BrCuHf2Se4 [P-3m1] by derived from a calculation of effective masses (r2SCAN on HSE06+D3's structure, without spin-orbit coupling) -> mean intralayer effective mass of holes with the r²SCAN functional 3.77 m_0
Br4In3Tl [Pmmn] by r2SCAN -> mean intralayer effective mass of holes with the r²SCAN functional 0.24 m_0